Calculated properties

Compound  Space group  System  Method  Result
Cl2SSr2  R-3m  -  LDA  calculated band gap 3.58 eV
CdHg2Zn2Se5  I-4m2  -  CAM-B3LYP  volume 26.8 Å³/atom
silver barium thallium iodide (AgBa2TlI6)  R3  same cell size and shape as KBa2TlI6  HISS  calculated band gap 4.28 eV
Sr-Ir-Zn-Ga compound SrIrZnGa  R3m  -  LDA  density of states within about 0.2 eV of the Fermi level 0.573 states/eV per atom; mean Fermi velocity 4.304 10⁵ m/s